When Ba<sub>2</sub>SrCaSe<sub>4</sub> (P2/m) is calculated with DFT-r2SCAN, the formation energy from the elements is -2.34 eV atom⁻¹.
When Ge2 Si2 Ta1 Zr1 (C2/m) is calculated with DFT-PBEsol, the lowest optical-branch frequency at the BZ center (negative for an imaginary mode) is 122.6 cm^-1, the electron-phonon coupling parameter is 0.596 and the electron mean free path at 300 K is 4.946 nm.